DFT results

r²SCAN+U gives cubic Li6VCl8 [Fm-3m, no. 225] a spacing between the uppermost valence band and the next one of like spin of 0.00 eV.
DFT-r2SCAN gives the 99Ru Mössbauer spectrum of RuIrZnGe [F-43m] a Ru IS vs. Ru metal of -0.69 mm/s and a Ru quadrupole coupling constant of 0.00 mm/s.